Q: What does r²SCAN give for Sc4AuAlC2 [P-6m2]?
A: The L* is 77, the CIE a* is -3, the yellowness (b*) is 4 and the chroma in the CIE L*a*b* colour space is 5.

Task: estimate the r²SCAN result for TaV2PtN [P4/mmm].
Answer: L* 79, CIE a* -1, yellowness (b*) 0.00 and chroma in the CIE L*a*b* colour space 1

Task: estimate the r²SCAN result for Mg4MoRh5 [P4/mmm].
Answer: L* 81, CIE a* -1, yellowness (b*) 4 and chroma in the CIE L*a*b* colour space 4

Q: What does r²SCAN give for Ta6IrSn [Pm-3]?
A: The L* is 84, the CIE a* is 1, the yellowness (b*) is 7 and the chroma in the CIE L*a*b* colour space is 7.

Q: What does r²SCAN give for Ca2Au12Zn5 [R-3m]?
A: The L* is 90, the CIE a* is -2, the yellowness (b*) is 11 and the chroma in the CIE L*a*b* colour space is 12.

Q: What does r²SCAN give for Y5AgGa2 [I4/mcm]?
A: The L* is 78, the CIE a* is 4, the yellowness (b*) is 17 and the chroma in the CIE L*a*b* colour space is 17.

Q: What does r²SCAN give for Y3RhC4 [Immm]?
A: The L* is 71, the CIE a* is 3, the yellowness (b*) is 0.00 and the chroma in the CIE L*a*b* colour space is 3.

Q: What does r²SCAN give for ScMgRuPt [F-43m]?
A: The L* is 75, the CIE a* is 3, the yellowness (b*) is 5 and the chroma in the CIE L*a*b* colour space is 6.

Q: What does r²SCAN give for Y4HfP5 [I4/mmm]?
A: The L* is 67, the CIE a* is -1, the yellowness (b*) is 3 and the chroma in the CIE L*a*b* colour space is 3.

Q: What does r²SCAN give for Ba2AgBiO6 [Fm-3m]?
A: The L* is 66, the CIE a* is 2, the yellowness (b*) is -3 and the chroma in the CIE L*a*b* colour space is 4.

Task: estimate the r²SCAN result for ScPt9Sn2 [P4/mmm].
Answer: L* 83, CIE a* -3, yellowness (b*) 1 and chroma in the CIE L*a*b* colour space 3

Q: What does r²SCAN give for Y3Rh2Ga [P4/mmm]?
A: The L* is 74, the CIE a* is 3, the yellowness (b*) is 2 and the chroma in the CIE L*a*b* colour space is 4.

Q: What does r2SCAN+rVV10 give for Y6SbAs3Se2 [C2/m]?
A: The L* is 59, the CIE a* is -1, the yellowness (b*) is -8 and the chroma in the CIE L*a*b* colour space is 8.

Q: What does r²SCAN give for HfZrAs2Se2 [Imm2]?
A: The L* is 72, the CIE a* is 0.00, the yellowness (b*) is 2 and the chroma in the CIE L*a*b* colour space is 2.

Q: What does r²SCAN give for BaLa2NbN4 [Cmcm]?
A: The L* is 50, the CIE a* is -5, the yellowness (b*) is -12 and the chroma in the CIE L*a*b* colour space is 13.

Q: What does r²SCAN give for ScRhAgAu [Pmmm]?
A: The L* is 83, the CIE a* is -1, the yellowness (b*) is 1 and the chroma in the CIE L*a*b* colour space is 1.

Q: What does r²SCAN give for CaAu2Si [Cmcm]?
A: The L* is 75, the CIE a* is 2, the yellowness (b*) is -4 and the chroma in the CIE L*a*b* colour space is 5.

Q: What does r²SCAN give for NbPd15Zn4 [P4/mmm]?
A: The L* is 83, the CIE a* is -1, the yellowness (b*) is 5 and the chroma in the CIE L*a*b* colour space is 5.

Task: estimate the r²SCAN result for LaNi2Al9 [I41/amd].
Answer: L* 85, CIE a* -2, yellowness (b*) 3 and chroma in the CIE L*a*b* colour space 4

Q: What does r²SCAN give for CaRhIn2 [Cmcm]?
A: The L* is 76, the CIE a* is 3, the yellowness (b*) is 4 and the chroma in the CIE L*a*b* colour space is 5.

Task: estimate the r²SCAN result for Ti2GeSi3 [C2221].
Answer: L* 76, CIE a* 0.00, yellowness (b*) 2 and chroma in the CIE L*a*b* colour space 2

Task: estimate the r²SCAN result for ScPd6Au5 [Immm].
Answer: L* 80, CIE a* 1, yellowness (b*) 1 and chroma in the CIE L*a*b* colour space 1

Task: estimate the r²SCAN result for Ti3Rh4Zn [R-3m].
Answer: L* 75, CIE a* 0.00, yellowness (b*) -4 and chroma in the CIE L*a*b* colour space 4

Q: What does r²SCAN give for TiIrSn [Pnma]?
A: The L* is 78, the CIE a* is -1, the yellowness (b*) is 2 and the chroma in the CIE L*a*b* colour space is 2.

Q: What does r²SCAN give for RhIrAl4 [C2/m]?
A: The L* is 72, the CIE a* is 0.00, the yellowness (b*) is -1 and the chroma in the CIE L*a*b* colour space is 1.

Q: What does r2SCAN+rVV10 give for YTe2S [Cmcm]?
A: The L* is 80, the CIE a* is 8, the yellowness (b*) is 13 and the chroma in the CIE L*a*b* colour space is 15.

Task: estimate the r²SCAN result for ZrTi2ZnN [P4/mmm].
Answer: L* 77, CIE a* 1, yellowness (b*) -2 and chroma in the CIE L*a*b* colour space 2

Q: What does r²SCAN give for Ca7Mg [I4/mmm]?
A: The L* is 90, the CIE a* is -1, the yellowness (b*) is 8 and the chroma in the CIE L*a*b* colour space is 8.

Task: estimate the r²SCAN result for ScNiAl [Pnma].
Answer: L* 80, CIE a* -4, yellowness (b*) 4 and chroma in the CIE L*a*b* colour space 5

Q: What does r²SCAN give for SrCa5Ga6 [Cmmm]?
A: The L* is 83, the CIE a* is 6, the yellowness (b*) is 9 and the chroma in the CIE L*a*b* colour space is 11.

Q: What does r²SCAN give for Mn2Zn [I4/mmm]?
A: The L* is 78, the CIE a* is -3, the yellowness (b*) is 7 and the chroma in the CIE L*a*b* colour space is 8.

Q: What does r²SCAN give for La2Pt4AuSb3 [P-4m2]?
A: The L* is 75, the CIE a* is -1, the yellowness (b*) is 3 and the chroma in the CIE L*a*b* colour space is 3.